Computed values

crystal; method; remark; migration barrier of the Cu vacancy (along [1-10]) [eV]; migration barrier of the Cu vacancy (along [11-3]) [eV]; migration barrier of the Cu self-interstitial (along [1-10]) [eV]; migration barrier of the Cu self-interstitial (along [11-3]) [eV]
Cu self-diffusion along the Σ11 (332)[1-10] symmetric tilt grain boundary in fcc Cu; DFT (PBEsol); the same calculation in r2SCAN missed its lab check; 0.54; 0.85; 0.38; 1.29